diamond cubic elemental silicon (Fd3̄m, no. 227), Co(Si), charge-neutral paramagnetic centers with 1 unpaired electron, N_def = 1×10^20 cm^-3 by HSE06 (partly with r2SCAN force constants) + T-matrix and Boltzmann transport (remark: the same calculation in r2SCAN missed its lab check; leaves out scattering by the defect's spin or reorientation; rough, as its electronic state depends on the k-points) → lattice thermal conductivity κ_L at room temperature for a boundary mean free path of 20 nm 11.9 W/m-K, lattice thermal conductivity κ_L at room temperature for a boundary mean free path of 100 nm 20.2 W/m-K, lattice thermal conductivity κ_L at room temperature for a boundary mean free path of 1000 nm 26.9 W/m-K